{"formula": "reduced-density amorphous InGaZnO4 (ρ = 5.24 g cm⁻³)", "case": "O atom (of a hydroxyl; neighbours Ga at 1.88 Å (which has 4 O), In at 2.15 Å (5 O); H at 0.993 Å; 0.99 Å from the defect) at an O vacancy holding two H (charge +2; as one H on metal and a hydroxyl; the missing O was bonded to 2 In and 2 Zn; nearest metals Zn at 1.9 Å, Zn at 2.0 Å, In at 2.3 Å, In at 2.7 Å and Ga at 3.5 Å)", "xc": "r2SCAN", "remark": "not checked against measurements; a learned potential made the glass; without the cell's charged background, about 0.2 eV higher per unit of positive charge; with the core hole its sign may differ", "initial-state O 1s binding-energy shift (relative to its element's mean in the defect-free film) [eV]": 0.40, "initial-state O 1s binding-energy shift (relative to the same atom without the defect) [eV]": 0.38}